{"formula": "AlAsGa3P3", "sg": "R3m", "case": "neutral Ga monovacancy (site 2 of 3), 32 atoms per supercell", "xc": "PBEsol", "remark": "doubtful", "net spin magnetisation per cell [Bohr magnetons]": 0.185, "largest on-site spin moment [Bohr magnetons]": 0.041}
{"formula": "ordered Mg0.75Zn0.25O", "sg": "R-3m", "case": "(11-20) face, 7.5 Å slab", "xc": "PBEsol", "average nearest-neighbor distance [Å]": 2.034, "slab thickness between the outermost nuclei [Å]": 5.925, "shortest interatomic distance [Å]": 1.982}